First-principles data

MACE-MPA-0 (machine-learned potential) predicts that CuNi2PtTi4 in #99 has a volume of 14.3 Å³/atom. HSE gives AlAu2GaSr in #119 a computed band gap of 0.00 eV. PBEsol+D3(BJ) gives BiIn4 in #164 a volume of 25.3 Å³/atom. r²SCAN predicts that Cu2SiTe4Zn in #1 has a strong-absorption edge at α = 10 × 10⁴ cm⁻¹ of 1.478 eV, a spectral reflectance at 589 nm of 32.23 %, a 589 nm refractive index of 3.462, an imaginary part of the refractive index at 589 nm of 0.722, a 193 nm refractive index of 1.690 and an imaginary part of the refractive index at 193 nm of 2.178. r²SCAN gives AgZn5 in #65 a unit-cell edge length a of 3.868 Å, a b of 11.82 Å, a cell parameter along the c axis of 3.837 Å, a ρ_calc of 8.233 g/cm³, a mean NN distance of 2.695 Å and a distance from zinc to the closest atom in its first coordination shell of 2.678 Å. PET-OMat-S (machine-learned potential) gives Bi2Li2Th in #164 a volume of 28.8 Å³/atom. r²SCAN-L predicts that FePt4Pd in P4/mmm (spins parallel) has a net magnetization of 0.64 μB/atom. GGA-PBEsol predicts that Co3FeMnNi3 in #99 (biaxially strained by +3.6% in the (001) plane, cell otherwise fixed) has an electronic DOS in a window of about ±0.2 eV centered on the Fermi energy of 1.111 states/eV per atom, a spin polarization around the Fermi energy of -21.66 %, a maximum spin magnetic moment on a single atom of 2.952 μ_B and a direction-averaged in-plane stress σip (positive for tension) of 12.93 GPa. r²SCAN gives Cr5NiSe8 in #10 (in the Cr5NiS8 lattice) (remark: doubtful) a net magnetization of 1.00 μB/atom. HISS predicts that HfPd2Se6 in #12 ((010) in-plane biaxial strain of +1%) has a computed minimum direct energy gap of 1.241 eV. GGA-PBEsol predicts that BaSrGa4O8 in P1 has a conduction-band effective mass of 0.35 m0. SevenNet-0 (machine-learned potential) gives BaYO6I in P312 (remark: without LO-TO splitting) a top zone-centre optical mode of 628 cm⁻¹.